DFT results

HSE06 run on zinc-blende GaAs [F-43m], Ni on Ga's site, in its lowest form at each charge finished: relaxation volume (charge -2, Fermi level at the valence band top) = -3.8 Å³, relaxation volume (charge -2, Fermi level at the conduction band bottom) = -41.3 Å³, slope of the formation energy with tensile biaxial strain in the (001) plane (charge -2, Fermi level at the valence band top) = 20 meV/%, slope of the formation energy with tensile strain under uniaxial stress along [110] (charge -2, Fermi level at the valence band top, minimum over orientations) = 0 meV/%, slope of the formation energy with tensile strain under uniaxial stress along [110] (charge -2, Fermi level at the valence band top, maximum over orientations) = 20 meV/%